First-principles data

Q: What does transition-state theory on rev-vdW-DF2//r²SCAN+rVV10 give for the reaction MoOF4 → MoF4* + O* at a full inhibitor layer of aniline (bound by aniline → C6H6N* + ½ H2; 2.7 per nm²), less one molecule per cell, on bare W(110) (1.48 nm² cell, gas at 10 Pa) (remark: not checked against measurements; from a constrained structure, not a true saddle; the product can fall back, so it assumes a further step that takes 1 s; with estimated vibrations)?
A: The log10 of the net rate per site in s⁻¹ at 250 °C, for this reaction in the absence of competing ones is 3.2, the log10 of the net rate per site in s⁻¹ at 400 °C, for this reaction in the absence of competing ones is 2.7 and the log10 of the net rate per site in s⁻¹ at 550 °C, for this reaction in the absence of competing ones is 2.4.